DFT results

When a slab model of the (110) surface of Tl5BiTe4 (about 9 Å thick (on the ordered crystal's own axes), with Rb for the outermost Tl) is calculated with HSE06, the VBM depth below vacuum is 4.01 eV.
When Si substituting for C in Y2CBr2 [R-3m] (1 in 7) is calculated with HSE06+D3(BJ), the theoretical widest gap in the density of states around EF is 1.195 eV and the theoretical electronic gap between occupied and empty levels is 1.195 eV.
We ran SCAN+rVV10 on Mo2S3Te [P2/m, #10] and found that its electron band mass is 0.62 m_e.
When a cadmium dopant on an aluminum site in BaCuZnAl [R3m, #160] (1 in 8) is calculated with HSE06, the substitution energy E_sub is 0.29 eV.
When a germanium dopant on a bismuth site in ScPb2BiO6 [P21/c, #14] (1 in 4) is calculated with PBEsol, the theoretical widest gap in the density of states around EF is 1.002 eV and the theoretical electronic gap between occupied and empty levels is 0.000 eV.
We ran LDA on MgCdZn4O6 [Cmmm] and found that its enthalpy of mixing ΔH_mix from the I4/mmm end members MgZn2O3 and CdZn2O3 is 16.69 meV atom⁻¹.
When a hydrogen dopant on an oxygen site (site 2 of 2) in Ba2Ir3O9 [I23, #197] (1 in 18) is calculated with LDA, the mean density of states in a window of roughly ±0.4 eV centred on EF is 0.502 states/eV per atom.
We ran SevenNet-0 (machine-learned potential) on a cobalt dopant on an iridium site in MoIr3 [P63/mmc, #194] (1 in 18) and found that its substitution energy E_sub is 0.56 eV.
When a sheet of PbAt2 [R-3m] (1 layer) is calculated with TASK, the E_vac − E_CBM is 2.87 eV.
We ran r2SCAN on an iridium dopant on a platinum site in CaF2-type PtAl2 (1 in 8) and found that its cell length a is 5.899 Å, its avg. dopant–NN distance (8 neighbors) is 2.526 Å and its volume change per atom is -0.279 %.
We ran SCAN+rVV10 on the (110) facet of TaPt [P4/nmm, #129] (14.2 Å film) (remark: doubtful: it includes the strain energy of another functional's geometry) and found that its γ_surf is 2.39 J/m2.
We ran r2SCAN on a tellurium dopant on a selenium site (site 1 of 2) in a sheet of In2SSe2 (1 in 8) and found that its E_vac − E_CBM is 4.46 eV.
We ran r²SCAN+rVV10 on HfSeTe [Cm, #8] (remark: doubtful: the average over energy may be far from the value at the Fermi level itself, and can even change the other way) and found that its mean density of states in a window of roughly ±0.4 eV centred on EF is 0.140 states/eV per atom.
We ran PET-MAD-S 1.6 (machine-learned potential) on Rh3PtAl4 [P4/mmm] (remark: doubtful: it relaxed to a cell whose proportions differ from the given one's by over 8%) and found that its elastic constant C44 is 109.4 GPa, its ν (Hill average) is 0.310, its polycrystalline longitudinal sound velocity is 5.396 km/s, its S-wave velocity of the polycrystalline material is 2.831 km/s and its elastic Debye temperature θD is 395.4 K.
When a tungsten dopant on a molybdenum site (next to 4 S and 2 Se) in Mo3ReS4Se4 [Imm2, #44] (1 in 6) is calculated with MS0 (remark: doubtful: it includes the strain energy of another functional's geometry), the substitution energy E_sub is 0.32 eV.
When a selenium dopant on a molybdenum site in cubic BaMoO3 (1 in 8) is calculated with HSE06, the mean density of states in a window of roughly ±0.4 eV centred on EF is 0.262 states/eV per atom.
We ran PBEsol+SOC on Ti2WCr3 [P4/mmm, #123] and found that its mean density of states in a window of roughly ±0.4 eV centred on EF is 1.288 states/eV per atom, its largest atomic spin magnetic moment is 1.405 μB and its maximum absolute m_orb over all atomic sites is 0.014 μB.
When a free-standing 2D crystal of Bi2Te3 [R3m, #160] (2 layers) is calculated with r²SCAN+D3(BJ), the VBM depth below vacuum is 5.29 eV. Measurements on Bi2Te3 (R-3m) find an ionisation energy of 5.3 eV (photoemission threshold).
We ran HSE06 on the (010) facet of Pb4S3Se [P21/m, #11] (10.5 Å film) and found that its theoretical minimum vertical band gap is 1.501 eV.
We ran HSE06 on a molybdenum dopant on a tungsten site in WTi2VC4 [P-1, #2] (1 in 4) (remark: doubtful: it includes the strain energy of another functional's geometry) and found that its substitution energy E_sub is -0.01 eV.
We ran r²SCAN+D4 on the (010) facet of Al2NP [Cm, #8] (3.5 Å film) and found that its theoretical minimum vertical band gap is 3.308 eV.
When a neutral Mg vacancy in MgRuCoGe [F-43m] (32-atom cell) is calculated with r²SCAN+rVV10, the mean density of states in a window of roughly ±0.4 eV centred on EF is 0.693 states/eV per atom.
When Nb2V3W3 [Cmmm, #65] is calculated with HISS, the theoretical Eg is 0.00 eV.
We ran r2SCAN on the (110) surface of VPt8 [I4/mmm] (11.7 Å film) and found that its theoretical Eg is 0.00 eV.
When Sc5Ni [P-1, #2] is calculated with r2SCAN, the volume per atom is 21.8 A^3/atom.
We ran HSE06 on Sn2GeSi [P-6m2, #187] and found that its mean density of states in a window of roughly ±0.4 eV centred on EF is 0.020 states/eV per atom.
We ran r²SCAN+D4 on a neutral Zn vacancy in ZnBiInS4 [Imma] (28-atom cell, from the pure elements) (remark: doubtful: it includes the strain energy of another functional's geometry) and found that its E_form is 3.03 eV.
When a chlorine dopant on a phosphorus site in SrGaP [Pnma, #62] (1 in 8) is calculated with HSE06 (remark: doubtful: it includes the strain energy of another functional's geometry), the substitution energy E_sub is -0.35 eV.
We ran r2SCAN on skutterudite TbRu4P12 and found that its mean density of states in a window of roughly ±0.4 eV centred on EF is 0.337 states/eV per atom, its spin polarization near EF is -51.73 % and its largest atomic spin magnetic moment is 5.930 μB.
We ran r²SCAN+rVV10 on an indium dopant on a gold site in Ni4AuS8 [F-43m, #216] (1 in 4) and found that its mean density of states in a window of roughly ±0.4 eV centred on EF is 0.547 states/eV per atom.
When the (001) surface of CrIr2 [Cmcm] (4.2 Å film) is calculated with HSE06, the work function is 5.19 eV.
When neutral tellurium on the selenium site (site 2 of 2) in a sheet of ReSeTe (36-atom cell) is calculated with PBEsol (remark: doubtful), the E_vac − E_CBM is 3.86 eV.